DFT results

Crystal	Symmetry	Functional	Distance to the next valence band of its spin [eV]
MgMnV2O6	Cm	r2SCAN+U	0.08